Formula	Space group	System	Functional	Result
CsLi2BaBr5	P4/mmm	-	DD-r2SCANH	computed widest gap near the Fermi level 6.951 eV; computed gap between filled and empty levels 6.951 eV
tetragonal AlInLi$_{2}$Se$_{4}$	I-42m, tetragonal	$\mathrm{Al_{In}}^{0}$ defect, 40-atom supercell, referenced to the pure elements	r2SCAN+rVV10	formation energy -0.73 eV
monoclinic PdP$_{2}$S$_{6}$	C2, monoclinic	-	r2SCAN+D3(BJ)	formation energy -0.32 eV per atom
trigonal AlPd$_{6}$La$_{2}$ (10-10)	P-3m1, trigonal	19.8 Å thin film	r2SCAN+SOC	computed band gap 0.00 eV